Calculated properties

HSE06 predicts that the vanadium gallium fluoride VGaF₃ (#221) (remark: doubtful: it includes the strain energy of another functional's geometry) has a formation enthalpy of -2.51 eV atom⁻¹.
r²SCAN+rVV10 predicts that HfNbTe4 (P-3m1) has a formation enthalpy of -0.72 eV atom⁻¹.
PET-MAD-S 1.6 (machine-learned potential) gives TlInCdGeSe₄ (#23) a formation enthalpy of -0.49 eV atom⁻¹.
PBEsol predicts that the hafnium nickel oxide Hf₃NiO (#63) has a formation enthalpy of -1.34 eV atom⁻¹.
PBEsol predicts that intermetallic Ta₈Ni₃Pt (#98) has a formation enthalpy of -0.30 eV atom⁻¹.
PET-MAD-S 1.6 (machine-learned potential) gives BaLuTe2Br (P4/mmm) a formation enthalpy of -1.87 eV atom⁻¹.
PBEsol gives Y₂Co₃RhB₄C₂ (#21) a formation enthalpy of -0.52 eV atom⁻¹.
r²SCAN predicts that CaNiO3 (P63mc) has a formation enthalpy of -1.87 eV atom⁻¹.
r²SCAN gives intermetallic FePt₂Ga (#123) a formation enthalpy of -0.45 eV atom⁻¹.
MACE-MPA-0 (machine-learned potential) predicts that intermetallic PtPdNi₃ (#44) has a formation enthalpy of 0.01 eV atom⁻¹.
optB88-vdW predicts that intermetallic Mg₂Y₃ (#123) has a formation enthalpy of -0.07 eV atom⁻¹.
LDA predicts that W2Mo2Se3Te5 (P3m1) (remark: doubtful: it includes the strain energy of another functional's geometry) has a formation enthalpy of -0.34 eV atom⁻¹.
r²SCAN+rVV10 predicts that intermetallic MoCr₄Ga (#216) has a formation enthalpy of 0.20 eV atom⁻¹.
r²SCAN gives Ba2Ca2Hg4BiSb3 (Cm) (remark: doubtful: it includes the strain energy of another functional's geometry) a formation enthalpy of -0.70 eV atom⁻¹.
BEEF-vdW gives the rubidium tin chloride Rb₂SnCl₄ (#12) a formation enthalpy of -1.73 eV atom⁻¹.
r²SCAN gives Mn3Bi (Cmcm) a formation enthalpy of 0.07 eV atom⁻¹.